Computed values

| Crystal | Symmetry | Functional | Result |
|---|---|---|---|
| BaCu3Ga5 | P21/m | r²SCAN | ρ 7.09 g cm⁻³; formation energy with respect to competing phases 25 meV/atom |
| Sr2CoSe4 | P21/c | r²SCAN | mean atomic volume 25.2 Å³/atom |